Crystal	Space group	System	Theory	Energy relative to the unstrained cell [meV/atom]	Mean in-plane stress, positive in tension [GPa]
wurtzite ZnS	P63mc	+3% biaxial strain in the (0001) plane	Stillinger-Weber (force field)	10.52	3.057